Calculated properties

compound; space group; functional; result
triclinic V₃W₃Mo; No. 2; r2SCAN; "vanadium 3d occupation number per atom 3.9; centre of gravity of the occupied V 3d states with respect to the Fermi energy -1.51 eV; tungsten 5d occupation number per atom 5.0; centre of gravity of the occupied W 5d states with respect to the Fermi energy -2.51 eV; molybdenum 4d occupation number per atom 5.3; centre of gravity of the occupied Mo 4d states with respect to the Fermi energy -2.36 eV"
orthorhombic SrLaPt₁₀; No. 47; r2SCAN; "shear modulus μ 76.0 GPa; Young's modulus of elasticity 201 GPa; Poisson coefficient 0.32; D_calc 16.1 g/cm³; bulk modulus (K) 183 GPa; Ranganathan–Ostoja-Starzewski anisotropy index 0.15"